Q: What does GW (G0W0@HSE06) give for CaMg7O8 (P3m1)?
A: The computed band gap is 6.16 eV.

Task: estimate the AK13 result for SnSi5 (Imm2) (-1.5% uniaxial strain along [001]).
Answer: computed smallest direct gap 1.409 eV

Q: What does r2SCAN0 give for monoclinic MgHg2Se2Te (Cm)?
A: The computed band gap is 1.60 eV.

Task: estimate the r2SCAN result for tetragonal Ag2CuAsTe4 (I-4) (+2% biaxial strain in the (110) plane).
Answer: density of states within about 0.2 eV of the Fermi level 0.259 states/eV per atom, energy relative to the unstrained cell 5.290 meV/atom and mean in-plane stress, positive in tension 1.382 GPa

Task: estimate the PET-OMAD-S+D3(BJ) (machine-learned potential) result for rhombohedral InAl3PSb3 (R3m) (-1% uniaxial strain along [11-20]).
Answer: lowest optical phonon at the zone centre (negative if imaginary) 36.86 cm⁻¹

Q: What does HISS give for hexagonal Sn5C (P-6m2)?
A: The volume is 27.8 Å³/atom.

Task: estimate the HISS result for orthorhombic PbSi5C6 (Pmm2) (remark: without LO-TO splitting).
Answer: highest zone-center phonon 938 cm-1

Q: What does WC give for trigonal AlB2P2Sb (P3m1) (on the lattice of GaB2P2Sb)?
A: The computed smallest direct gap is 0.584 eV.

Task: estimate the HSE06 result for tetragonal TaCuGa2 (P4/mmm) (remark: doubtful: it includes the strain energy of another functional's geometry).
Answer: formation energy -0.24 eV/atom

Task: estimate the PET-OMat-S (machine-learned potential) result for tetragonal NbNi2Cu (P4/mmm).
Answer: volume 13.0 Å³/atom

Q: What does r2SCAN+SOC give for MoAl2Cu (Pmmm)?
A: The formation energy is -0.14 eV/atom.

Q: What does r2SCAN give for tetragonal Mg2ZrRh4In (P4/mmm)?
A: The density is 8.747 g/cm³, the mean distance to the nearest neighbour is 2.737 Å, the lattice constant a is 4.455 Å, the lattice constant c is 6.372 Å and the mean distance from the Zr site to its 8 nearest neighbours is 2.735 Å.